When a free-standing 1.09 nm thick (110) film of Ir [Fm-3m] (8 atomic layers, with 9.5 F atoms/nm² adsorbed in an ordered layer on the top face) is calculated with RPBE on rescaled r2SCAN geometries (remark: functionals differ widely on its moments), the Fermi-level DOS normalized per conductor atom is 1.26 states/(eV atom).